DFT results

Compound, Space group, System, Theory, Remark, Frequency below which phonons contribute 50% of κL [THz], Mean free path below which phonons carry 50% of the heat [nm]
zinc-blende Ge0.5Si0.5, -, "Re replacing Ge, ordered model, charge -1, no free-carrier scattering, 1e20 defects/cm³, 300 K, relaxation-time approximation", r2SCAN + T-matrix and Boltzmann transport, "this method missed its lab check on dopants that give free carriers; the real, disordered material conducts heat much less well", 1.6, 490
4H-SiC, P63mc, "Bi on Si's site, 4H polytype, hexagonal (h) Si site, charge +1, no free-carrier scattering, 1e20 defects/cm³, 300 K, relaxation-time approximation", PBEsol (partly with r2SCAN force constants) + T-matrix and Boltzmann transport, "the same calculation in r2SCAN missed its lab check on dopants that give free carriers; the defect's scattering is probably a little low; from a small supercell, whose images affect the defect strongly", 6.4, 75
zinc-blende boron arsenide, -, "P replacing B, charge +1, 1 unpaired electron, no free-carrier scattering, 1e20 defects/cm³, 300 K, relaxation-time approximation", r2SCAN + T-matrix and Boltzmann transport, "this method missed its lab check on dopants that give free carriers; leaves out scattering by the defect's spin or reorientation; rough, as its electronic state depends on the k-points", 4.7, 150
wurtzite zinc oxide, #186, "Cd replacing Zn, neutral, 1e20 defects/cm³, 300 K, relaxation-time approximation", r2SCAN + T-matrix and Boltzmann transport, this method missed its lab check, 2.3, 74
diamond cubic silicon, #227, "vacant Si lattice site, charge +2, no free-carrier scattering, 1e20 defects/cm³, 300 K, relaxation-time approximation", PBEsol (partly with r2SCAN force constants) + T-matrix and Boltzmann transport, "the same calculation in r2SCAN missed its lab check on dopants that give free carriers; the change in the bonds probably reaches beyond the atoms calculated; from a small supercell, whose images affect the defect strongly; a lower structure may have been missed; this charge state may not be the stable one; rough, as an atom is too loosely held to be harmonic; sensitive to a small gap between the defect's levels", 1.5, 120
α-aluminum oxide, #167, "vacant O lattice site, neutral, 1e20 defects/cm³, 300 K, relaxation-time approximation", r2SCAN + T-matrix and Boltzmann transport, this method missed its lab check; a lower structure may have been missed; this charge state may not be the stable one, 4.6, 55
cubic aluminum phosphide, -, "Sb replacing Al, neutral, 1e20 defects/cm³, 300 K, relaxation-time approximation", r2SCAN + T-matrix and Boltzmann transport, this method missed its lab check, 4.4, 34
MgO, Fm-3m, "Pt on Mg's site, charge +2, no free-carrier scattering, 1e20 defects/cm³, 300 K, relaxation-time approximation", r2SCAN + T-matrix and Boltzmann transport, this method missed its lab check on dopants that give free carriers; the defect's scattering is probably a little low, 7.0, 20
zinc-blende gallium arsenide, #216, "Mo in an interstitial position, neutral, 1e20 defects/cm³, 300 K, relaxation-time approximation", HSE06 (partly with r2SCAN force constants) + T-matrix and Boltzmann transport, "the same calculation in r2SCAN missed its lab check; from a small supercell, whose images affect the defect strongly", 1.3, 320
ZB indium phosphide, -, "Mg in an interstitial position, charge +2, no free-carrier scattering, 1e20 defects/cm³, 300 K, relaxation-time approximation", r2SCAN + T-matrix and Boltzmann transport, this method missed its lab check on dopants that give free carriers; the defect's scattering is probably a little low, 1.2, 660
cubic aluminum antimonide (AlSb), #216, "H replacing Sb, charge -2, H relaxed off the site, like an interstitial beside a vacancy, no free-carrier scattering, 1e20 defects/cm³, 300 K, relaxation-time approximation", HSE06 (partly with r2SCAN force constants) + T-matrix and Boltzmann transport, "the same calculation in r2SCAN missed its lab check on dopants that give free carriers; the defect's scattering is probably a little low; from a small supercell, whose images affect the defect strongly; rough, as an atom is too loosely held to be harmonic", 2.1, 18
c-boron nitride, -, "Mg in an interstitial position, charge +2, no free-carrier scattering, 1e20 defects/cm³, 300 K, relaxation-time approximation", r2SCAN + T-matrix and Boltzmann transport, this method missed its lab check on dopants that give free carriers; the defect's scattering is probably a little low, 4.9, 750
wurtzite gallium nitride, #186, "Co replacing Ga, charge -1, 3 unpaired electrons, no free-carrier scattering, 1e20 defects/cm³, 300 K, relaxation-time approximation", r2SCAN + T-matrix and Boltzmann transport, this method missed its lab check on dopants that give free carriers; the defect's scattering is probably a little low; leaves out scattering by the defect's spin or reorientation, 2.8, 530
ZnInGaO4, R3m, "Zr on In's site, ordered model, charge +1, no free-carrier scattering, 1e20 defects/cm³, 300 K, relaxation-time approximation", HSE06 (partly with r2SCAN force constants) + T-matrix and Boltzmann transport, "the same calculation in r2SCAN missed its lab check on dopants that give free carriers; the defect's scattering is probably a little low; the change in the bonds probably reaches beyond the atoms calculated; the real, disordered material conducts heat much less well", 1.8, 180
α-germanium, -, "Li in an interstitial position, charge +1, no free-carrier scattering, 1e20 defects/cm³, 300 K, relaxation-time approximation", PBEsol (partly with r2SCAN force constants) + T-matrix and Boltzmann transport, the same calculation in r2SCAN missed its lab check on dopants that give free carriers; the host's gap nearly or wholly closes in this functional, 1.2, 510
monoclinic gallium(III) oxide, -, "Li in an interstitial position, charge +1, no free-carrier scattering, 1e20 defects/cm³, 300 K, relaxation-time approximation", PBEsol (partly with r2SCAN force constants) + T-matrix and Boltzmann transport, the same calculation in r2SCAN missed its lab check on dopants that give free carriers; the defect's scattering is probably a little low, 2.0, 73
2H-aluminum nitride, -, "Ni in an interstitial position, charge +2, 2 unpaired electrons, no free-carrier scattering, 1e20 defects/cm³, 300 K, relaxation-time approximation", HSE06 (partly with r2SCAN force constants) + T-matrix and Boltzmann transport, the same calculation in r2SCAN missed its lab check on dopants that give free carriers; the defect's scattering is probably a little low; leaves out scattering by the defect's spin or reorientation, 3.3, 530
β-silicon nitride, -, "Ge replacing Si, charge -2, Ge relaxed off the site, like an interstitial beside a vacancy, no free-carrier scattering, 1e20 defects/cm³, 300 K, relaxation-time approximation", HSE06 (partly with r2SCAN force constants) + T-matrix and Boltzmann transport, the same calculation in r2SCAN missed its lab check on dopants that give free carriers; the defect's scattering is probably a little low; may not be converged in the phonon mesh; this method makes the pure crystal's conductivity far too high, 2.7, 450
cubic diamond (carbon), -, "N at a substitutional site, charge +1, no free-carrier scattering, 1e20 defects/cm³, 300 K, relaxation-time approximation", r2SCAN + T-matrix and Boltzmann transport, this method missed its lab check on dopants that give free carriers, 12, 620
zinc-blende AlAs, F-43m, "Sn on As's site, charge -1, no free-carrier scattering, 1e20 defects/cm³, 300 K, relaxation-time approximation", PBEsol (partly with r2SCAN force constants) + T-matrix and Boltzmann transport, the same calculation in r2SCAN missed its lab check on dopants that give free carriers; the defect's scattering is probably a little low, 1.5, 320
cubic gallium phosphide, -, "As replacing P, neutral, 1e20 defects/cm³, 300 K, relaxation-time approximation", HSE06 (partly with r2SCAN force constants) + T-matrix and Boltzmann transport, the same calculation in r2SCAN missed its lab check, 1.9, 690
monoclinic hafnia, -, "P replacing Hf, charge -1, P relaxed off the site, no free-carrier scattering, 1e20 defects/cm³, 300 K, relaxation-time approximation", HSE06 (partly with r2SCAN force constants) + T-matrix and Boltzmann transport, the same calculation in r2SCAN missed its lab check on dopants that give free carriers; the defect's scattering is probably a little low; the host's anharmonic force constants fit less well than usual, 2.1, 40
cubic indium(III) oxide, -, "C replacing In, C2-symmetric In site, charge +1, C relaxed off the site, like an interstitial beside a vacancy, no free-carrier scattering, 1e20 defects/cm³, 300 K, relaxation-time approximation", PBEsol (partly with r2SCAN force constants) + T-matrix and Boltzmann transport, "the same calculation in r2SCAN missed its lab check on dopants that give free carriers; the defect's scattering is probably a little low; rough, as an atom is too loosely held to be harmonic", 1.1, 170
cassiterite (tin dioxide), -, "H in an interstitial position, charge +1, no free-carrier scattering, 1e20 defects/cm³, 300 K, relaxation-time approximation", PBEsol (partly with r2SCAN force constants) + T-matrix and Boltzmann transport, the same calculation in r2SCAN missed its lab check on dopants that give free carriers; the defect's scattering is probably a little low, 2.8, 62